Computed values

HSE06 on r2SCAN+rVV10 geometries predicts that (Ga, P) co-doped anatase TiO2 (1 Ga_Ti + 1 P_Ti in 16 f.u.) (fully optimized lattice, most stable atomic arrangement found) (remark: the same calculation in r2SCAN+rVV10 missed its lab check; the rutile cell can't hold a distortion that may lower it; these methods wrongly put other TiO2 phases below rutile) has an energy relative to the rutile phase of -82.2 meV per formula unit. DFT-LDA predicts that α-PbO2-structured TiO2 with 1 Y_Ti and 1 Sb_Ti substitutions in 16 formula units (fully optimized lattice, most stable atomic arrangement found) (remark: the same calculation in r2SCAN+rVV10 missed its lab check; the rutile cell can't hold a distortion that may lower it; these methods wrongly put other TiO2 phases below rutile; the α-PbO2-type cell's phonons weren't tested) has an energy relative to the rutile phase of -50.0 meV per formula unit. HSE06 on r2SCAN+rVV10 geometries gives anatase TiO2 with 1 Y for Ti and 1 V for Ti in 16 formula units (lowest arrangement found, stress-free) (remark: the same calculation in r2SCAN+rVV10 missed its lab check; the rutile cell can't hold a distortion that may lower it; these methods wrongly put other TiO2 phases below rutile) an energy relative to the rutile phase of -84.9 meV per formula unit.